First-principles data

[PBE] Os2TaTi (Cmmm): atomic volume = 16 Å³/atom
[r²SCAN] NaCuO2 (C2/m): computed smallest direct band-gap energy Eg,dir = 1.30 eV